Computed values

CuMg2AlS4 (space group I-4) was studied in DFT-PBEsol, where its mean electron effective mass equals 0.23 m_e.
LiLa$_{2}$NbO$_{6}$ (space group R3, #146) was studied in DFT-r2SCAN (remark: doubtful), where its mean electron effective mass equals 2.14 m_e.
Within DFT-r2SCAN, Hf$_{5}$GeN$_{8}$ (space group R$\bar{3}$m, #166) is found to have a mean electron effective mass of 0.29 m_e.
BiSb$_{3}$Se$_{4}$Te$_{2}$ (space group Cm, #8) was studied in rVV10 (remark: doubtful: the gap is so narrow that the bands may be inverted), where its mean electron effective mass equals 0.16 m_e.
Within DFT-PBEsol, YSc$_{2}$AlO$_{6}$ (space group R3, #146) (remark: doubtful) is found to have a mean electron effective mass of 1.97 m_e.
Ba$_{2}$ScBiO$_{6}$ (space group Fm$\bar{3}$m, #225) was studied in rMS-RPBEl (remark: doubtful), where its mean electron effective mass equals 0.54 m_e.
Li$_{2}$SnS$_{3}$ (space group Imm2, #44) was studied in DFT-PBEsol, where its mean electron effective mass equals 0.33 m_e.
Within DFT-r2SCAN, K4H2ClBr (space group P2/m) is found to have a mean electron effective mass of 0.49 m_e.
P2S3 (space group P-1) was studied in DFT (LDA), where its mean electron effective mass equals 0.98 m_e.
MgPb$_{2}$SSe$_{2}$ (space group P$\bar{3}$m1, #164) was studied in DFT-PBEsol, where its mean electron effective mass equals 0.24 m_e.
Ca$_{4}$H$_{6}$BrCl (space group C2/m, #12) was studied in BEEF-vdW (remark: doubtful), where its mean electron effective mass equals 0.81 m_e.
Within DFT (LDA), Sc$_{2}$BiSbO$_{8}$ (space group Cmmm, #65) is found to have a mean electron effective mass of 0.30 m_e.
Ga2GeTe (space group I-42d) was studied in GLLB-SC, where its mean electron effective mass equals 0.03 m_e.
LiLaTe2 (space group R-3m) was studied in LDA (VWN), where its mean electron effective mass equals 0.44 m_e.
Within PBEsol+U, Mg$_{2}$Ga$_{2}$O$_{5}$ (space group R3m, #160) is found to have a mean electron effective mass of 0.26 m_e.
Within DFT-HSE06, Pb2AlTaO6 (space group Fm-3m) is found to have a mean electron effective mass of 0.27 m_e.
SnB$_{2}$O$_{3}$F$_{2}$ (space group P31m, #157) was studied in DFT-r2SCAN, where its mean electron effective mass equals 1.11 m_e.
Within DFT (LDA), ScBiSe2Cl2 (space group Cm) is found to have a mean electron effective mass of 0.71 m_e.
CsAgO$_{2}$ (space group C2/c, #15) was studied in DFT-PBEsol (remark: doubtful), where its mean electron effective mass equals 2.18 m_e.
Ge$_{5}$S$_{2}$SeTe$_{2}$ (space group C2/m, #12) was studied in DFT-r2SCAN (remark: doubtful: the gap is so narrow that the bands may be inverted), where its mean electron effective mass equals 0.13 m_e.
Within DFT-r2SCAN, Cd$_{2}$HgZnS$_{4}$ (space group P3m1, #156) is found to have a mean electron effective mass of 0.13 m_e.
Ba$_{2}$ZrPdO$_{6}$ (space group Fm$\bar{3}$m, #225) was studied in DFT-PBEsol (remark: doubtful), where its mean electron effective mass equals 0.38 m_e.
Within MGGAC, Al$_{2}$Ge$_{2}$O$_{7}$ (space group C2/m, #12) is found to have a mean electron effective mass of 0.37 m_e.
Within DFT-r2SCAN, ordered Sn$_{0.2}$Si$_{0.8}$C (space group I$\bar{4}$m2, #119) is found to have a mean electron effective mass of 0.29 m_e.
Within DFT-PBEsol, Pb$_{3}$Hg$_{2}$SSe$_{4}$ (space group R3m, #160) is found to have a mean electron effective mass of 0.12 m_e.
BaTaBiO6 (space group P312) was studied in r2SCAN+D3(BJ)-ATM, where its mean electron effective mass equals 0.51 m_e.
Within DFT-r2SCAN, perovskite MgGeO3 (space group Pnma) is found to have a mean electron effective mass of 0.40 m_e.
Zn$_{4}$S$_{2}$SeTe (space group I$\bar{4}$2m, #121) was studied in DFT-PBEsol, where its mean electron effective mass equals 0.13 m_e.
Within DFT (LDA), Cs$_{2}$SnCl$_{5}$Br (space group I4mm, #107) is found to have a mean electron effective mass of 0.51 m_e.
ordered Na$_{0.8}$K$_{0.2}$H (space group R$\bar{3}$m, #166) was studied in r2SCAN+SOC (remark: doubtful), where its mean electron effective mass equals 0.57 m_e.
Within rSCAN, ordered AlAs$_{0.75}$Sb$_{0.25}$ (space group Amm2, #38) (remark: doubtful) is found to have a mean electron effective mass of 0.21 m_e.
Within DFT-PBEsol, CsRbLi$_{4}$AsP (space group Pmm2, #25) is found to have a mean electron effective mass of 0.24 m_e.